compound, space group, system, theory, remark, net magnetic moment μ [Bohr magnetons per atom], observed
Mn2RhSe4, C2/m, spins up-up-down, DFT (r2SCAN), -, 0.40, -
barium plutonate, No. 221, -, hybrid DFT (HSE06), -, 0.80, -
lithium plutonium oxide Li₃PuO₄, No. 139, -, hybrid DFT (HSE06), -, 0.38, -
iron nickel germanide Fe₆NiGe, No. 123, -, DFT-PBEsol, -, 1.77, -
barium iron lead oxide Ba₂FePbO₆, No. 123, -, hybrid DFT (HSE06), -, 0.39, -
tetramanganese nitride, No. 221, "(110)-plane biaxial strain: +3%, cell clamped out of plane", DFT-PBEsol, "doubtful: the run may have ended in a false, metastable or unconverged electronic or spin state", 0.24, "unstrained Mn4N (ε, Pm-3m): saturation moment per atom = 0.228 μB (77 K, magnetic measurement)"
Ti-Co-Cu compound Ti₄CoCu, No. 123, ε_biax = -0.5% in the (110) plane, DFT (r2SCAN), -, 0.12, -
titanium(III) oxyfluoride, No. 92, -, hybrid DFT (HSE06), -, 0.33, -
PtCo3Al4, Im-3m, -, DFT (r2SCAN), -, 0.24, -
Mg7MnO8, P4/mmm, -, DFT (r2SCAN), -, 0.31, -
strontium europium palladium arsenide SrEuPd₂As₂, No. 44, -, HISS, -, 1.15, -
ordered ScMn₂Si₀.₅Ge₀.₅C, No. 38, "[100], [001] shear strain component = +4.5%", r2SCAN+rVV10, -, 0.69, -